Calculated properties

When Fm-3m Ni(100) on Fm-3m MgS(100) is calculated with r2SCAN+rVV10 (remark: this method failed a lab check: work of separation), the separation work is 1.53 J/m^2.
We ran r2SCAN+rVV10 on Cmcm Hf3AlN(001) on P63mc AlN(10-10) and found that its shortest distance across the interface is 1.96 Å and its dipole-induced potential shift at the interface is 0.407 eV.
When the junction between HgxZn1−xTe (x = 0.0625) and MgS on a (110) Hg0.1875Cd0.8125S substrate is calculated with HSE06+SOC, the CBO (MgS − Hg0.0625Zn0.9375Te) is -0.290 eV, the VBO (Hg0.0625Zn0.9375Te − MgS) is 2.52 eV, the theoretical band gap E_g of Hg0.0625Zn0.9375Te is 1.76 eV and the theoretical band gap E_g of MgS is 3.98 eV.
We ran r2SCAN+rVV10 on Hf(0001) on HfO2(100) (polar orthorhombic hafnia structure) (remark: this method failed a lab check: a work of adhesion's change between two substrates) and found that its ideal work of separation (W_sep) is 2.50 J/m^2, its W_adh (upper limit 2 × metal surface energy) is 2.50 J/m^2 and its wetting angle is 81.1 °.